Computed values

## cubic AlSb (aluminum antimonide) (F-43m), point defect K_Al
r2SCAN+rVV10 results
distance from the K atom to its nearest neighbour, Sb (charge 0): 3.12 Å
displacement of the K atom from the lattice site (charge 0): 1.48 Å
distance from the K atom to its nearest neighbour, Sb (charge -1): 3.00 Å
displacement of the K atom from the lattice site (charge -1): 1.35 Å
distance from the K atom to its nearest neighbour, Sb (charge -2): 3.00 Å
displacement of the K atom from the lattice site (charge -2): 1.25 Å